Calculated properties

| Crystal | Symmetry | Case | Functional | Remark | Surface energy [J/m2] |
|---|---|---|---|---|---|
| Hf5Sn3 | P63/mcm | (11-20) surface | r²SCAN | - | 1.64 |
| Na3Al13Te20 | R3 | (11-20) surface | r²SCAN+rVV10 | - | 0.31 |
| Ti2MnRu3Si2 | P-4m2 | (113) surface | r²SCAN | - | 2.39 |
| HgMgS2 | I-42d, #122 | (100) surface plane | r²SCAN | perhaps lowered by a distortion | 0.50 |
| AsGaSi | Cmc21, #36 | (110) surface plane | r²SCAN+rVV10 | - | 0.90 |
| brannerite-type magnesium metavanadate | - | (11-2) surface plane | r²SCAN | - | 0.94 |
| Ge6PtSc2 | Cmmm, #65 | (131) surface plane | r²SCAN | - | 1.06 |
| GaReSi | Fdd2, #43 | (113) surface plane | r²SCAN | may be polar | 1.84 |
| Y3Ni8 | Im-3m | (211) surface | r²SCAN | - | 1.83 |
| GeNiV6 | Pm-3, #200 | (210) surface plane | PBEsol | - | 2.75 |
| copper(II) telluride | R3m, #160 | (0001) surface plane | r²SCAN | - | 0.12 |
| HgK3Pd8 | R3m, #160 | (11-20) surface plane | r²SCAN | - | 0.86 |